Simulation summary

tungsten hemiboride (W2B) [I4/mcm, tetragonal], neutral tungsten vacancy (VW), 24-atom cell
functional: optB88-vdW
average DOS within approximately ±0.4 eV of the Fermi level: 0.503 states/eV per atom

Fr3HBrF [C2/m, monoclinic]
functional: r2SCAN meta-GGA
effective mass of electrons: 0.52 m₀

InCu2SeS2(010) surface [Cc, monoclinic], 5.8 Å film
functional: GGA-PBEsol
surface formation energy: 0.6 J m⁻²

Al2Cu2Co3(11-20) surface [R3m, rhombohedral], 6.5 Å film
functional: MACE-MPA-0 (machine-learned potential)
surface formation energy: 1.5 J m⁻²